Computed values

We ran PBE on rhombohedral N2 Pb1 V1 (R-3m, No. 166) and found that its mean atomic volume is 13.3 Å³ per atom.